Within r2SCAN, tetragonal thallium monoselenide is found to have a density of 8.01 g/cm³, an energy above competing phases of -14 meV/atom and a cohesive energy of 2.68 eV/atom. Experimentally, it has a density of 8.15 g/cm³ (tetragonal).